| compound | space group | case | method | remark | defect formation enthalpy ΔH_f [eV] |
|---|---|---|---|---|---|
| SrAl2S4 | Cccm | neutral interstitial O atom, supercell size: 28 atoms, reference: pure elements | vdW-DF2 | doubtful: it includes the strain energy of another functional's geometry | -1.23 |
| ZnTe | P-3m1 | neutral Zn self-interstitial, 36-atom simulation cell, Zn-rich chemical potentials | r2SCAN+D4 | doubtful | 1.70 |
| CaY2Cu2Al7 | C2/m | neutral Al vacancy (7-fold site), 36-atom cell, from the pure elements | MACE-MPA-0 (machine-learned potential) | - | 1.54 |
| NaTi2O4 | Fd-3m | neutral vacant Na site, supercell size: 28 atoms, reference: pure elements | DFT-PBEsol | - | 1.64 |
| Y8As3Te4S | R-3m | neutral antisite S on the Te sublattice (site 1 of 2), supercell size: 32 atoms, reference: pure elements | DFT (r2SCAN) | - | -0.77 |
| SnSi7C2 | Cm | neutral vacant Si site (site 4 of 7), supercell size: 30 atoms, reference: pure elements | PET-OMat-S (machine-learned potential) | - | 3.37 |
| MgCu2-type YbNi2 | - | neutral vacant Yb site, 24-atom simulation cell, Ni-rich chemical potentials | hybrid DFT (HSE06) | doubtful: it includes the strain energy of another functional's geometry | -0.36 |
| La5Ru2Au | Fmmm | neutral vacant Au site, supercell size: 32 atoms, reference: pure elements | WC | doubtful: it includes the strain energy of another functional's geometry | 2.26 |
| HfPd4Te5Se5 | P3m1 | neutral vacant Te site (site 3 of 5), supercell size: 45 atoms, reference: pure elements | r2SCAN+rVV10 | - | 0.95 |
| Rb2CaMgSb2 | P-4m2 | neutral vacant Sb site, supercell size: 24 atoms, reference: pure elements | DFT (r2SCAN) | - | 3.65 |
| Hf6NbC7 | R-3m | neutral interstitial O atom, supercell size: 42 atoms, reference: pure elements | hybrid DFT (HSE06) | doubtful: it includes the strain energy of another functional's geometry | 1.21 |
| AgSn2TeSe3 | R-3m | neutral interstitial Ar atom, supercell size: 28 atoms, reference: pure elements | PET-OMat-S (machine-learned potential) | - | 1.02 |